DFT results

Mn2SiO6 (space group Pbcn) by HSE06 -> Young's modulus calculated with HSE06 440 GPa, elastic shear modulus 179.2 GPa, HSE06 bulk modulus 270 GPa
AlGaBN$_3$ (space group #160) by r2SCAN -> formation energy per atom -0.87 eV atom⁻¹
bismuth zinc titanate (Bi$_2$ZnTiO$_6$) (space group #143) by r2SCAN+D4 -> magnetic moment 0.00 μB/atom
BaTi2Se5 (space group P21/m) by PET-MAD, harmonic, on a structure that the potential relaxed and DFT didn't -> minimum optical mode frequency at Γ from a machine-learning force field (MLFF, imaginary modes negative) 10 cm-1, maximum phonon frequency at Γ from a machine-learned interatomic potential (no NAC) 362 cm-1, lowest phonon frequency at cell-doubling wavevectors from a machine-learning potential (negative if imaginary) 5 cm-1, most negative phonon frequency (MLIP, 0 if no imaginary modes) 0 cm-1, highest phonon frequency from a machine-learned interatomic potential 362 cm-1, MLIP-predicted mean phonon wavenumber 138 cm-1
NbZrAg$_3$S$_5$ (space group #7) by r2SCAN+rVV10 -> calculated band gap 0.00 eV
molybdenum(V) sulfide (Mo$_2$S$_5$) (space group #8) by r2SCAN+rVV10 -> formation energy per atom -0.83 eV atom⁻¹
KSr2Ni2O6 (space group I4/mmm) by r2SCAN+U -> volume 13.6 Å³/atom
AlLiKRbH$_6$ (space group #166) by r2SCAN -> volume 12.8 Å³/atom
AlSeF7 (space group P3) by r2SCAN -> formation energy per atom -2.63 eV atom⁻¹
NaFe4In5Mo6O32 (space group P1) by r2SCAN+U -> formation energy per atom -1.83 eV atom⁻¹
Sn$_4$Cr$_3$VTi$_8$ (space group #215) by r2SCAN -> crystallographic density D$_x$ 6.38 g cm⁻³, cohesive energy 4.38 eV atom⁻¹, D(E$_F$) 0.415 per eV per atom
NbSnO$_3$F (space group #14) by G0W0 with the Bethe-Salpeter equation (from r2SCAN) -> lowest direct exciton energy (G0W0+BSE) 3.35 eV, calculated exciton binding energy E$_b$ accounted for in the optical band gap 0.46 eV
Tc$_4$WTaZr$_4$C$_5$ (space group #59) by r2SCAN -> magnetic moment 0.00 μB/atom
VBi$_2$O$_4$ (space group #10) by r2SCAN+U+rVV10 -> calculated band gap 0.00 eV
CrFeMnLaN$_4$ (space group #82) by r2SCAN -> largest atomic magnetic moment 3.15 μ_B, volume magnetization μ$_{0M}$ 0.24 T, absolute spin polarisation at the Fermi level 100 %, min(E$_{non}$-FM) − E$_{FM}$ -131 meV per magnetic atom
Al$_8$Pd$_2$NiCoFe$_4$ (space group #139) by r2SCAN+rVV10 -> largest atomic magnetic moment 2.36 μ_B, volume magnetization μ$_{0M}$ 0.15 T, absolute spin polarisation at the Fermi level 9 %
RuHgCu$_2$Se$_4$ (space group #4) by PET-MAD, harmonic, on a structure that the potential relaxed and DFT didn't -> minimum optical mode frequency at Γ from a machine-learning force field (MLFF, imaginary modes negative) 10 cm-1, maximum phonon frequency at Γ from a machine-learned interatomic potential (no NAC) 293 cm-1, lowest phonon frequency at cell-doubling wavevectors from a machine-learning potential (negative if imaginary) 6 cm-1, most negative phonon frequency (MLIP, 0 if no imaginary modes) 0 cm-1, highest phonon frequency from a machine-learned interatomic potential 293 cm-1, MLIP-predicted mean phonon wavenumber 144 cm-1
PtGeS$_3$ (space group #62) by vdW-DF-cx -> magnetic moment 0.00 μB/atom
LaBiZnO4 (space group Pca21) by r2SCAN+rVV10 -> volume 15.1 Å³/atom
BiTa$_7$P (space group #12) by r2SCAN+rVV10 -> volume 18.3 Å³/atom
Y$_3$SbO$_6$ (space group #199) by r2SCAN -> elastic shear modulus 51 GPa, Young's modulus (Y) 135 GPa
B1 strontium oxide by r2SCAN -> crystallographic density D$_x$ 5.01 g cm⁻³, cohesive energy 5.29 eV atom⁻¹ [observed: density 5.009 g/cm³ (rock salt, polycrystal), cohesive energy 5.2008 eV per atom (cubic, 0 K)]
Nb2Mo2Mn8InAlSn2 (space group P4/mmm), (100) surface by r2SCAN -> specific surface energy 1.54 J/m^2
InBiTeSe (space group #166) by r2SCAN+rVV10 -> bulk modulus B$_0$ 39 GPa
FeCl$_2$F (space group #71) by r2SCAN+U+rVV10 -> crystallographic density D$_x$ 2.91 g cm⁻³, E$_{hull}$ (compound itself excluded from the hull) 114 meV atom⁻¹
Ni$_9$Ge (space group #166) by r2SCAN -> formation energy per atom -0.08 eV atom⁻¹
Zr$_4$C$_3$ (space group #15) by r2SCAN -> magnetic moment 0.00 μB/atom
Rh$_2$SrSe$_4$ (space group #59) by r2SCAN -> magnetic moment 0.00 μB/atom
Nb$_4$Si (space group #155), spin-restricted by r2SCAN -> volume 16.9 Å³/atom
Y2Fe4SnGe3 (space group Amm2) by r2SCAN -> volume 17.8 Å³/atom
AlSrSbO$_4$ (space group #14) by r2SCAN -> volume 14.9 Å³/atom
Cu$_2$MgCaAs$_2$ (space group #166) by HSE06, on r2SCAN's cells -> pressure derivative of the HSE06 energy gap -20.8 meV per GPa, HSE06 band gap volume deformation potential 1.50 eV